| Crystal | Symmetry | Theory | sum of the elastic compliance constants s$_{11}$ and s$_{12}$ at 0 K [1/TPa] | Elastic compliance S$_{13}$ at 0 K [1/TPa] | Elastic compliance S$_{33}$ at 0 K [1/TPa] |
|---|---|---|---|---|---|
| ordered Sn$_{0.75}$Ge$_{0.25}$Te | R3m | r2SCAN+rVV10 | 16.7 | -10.5 | 36.6 |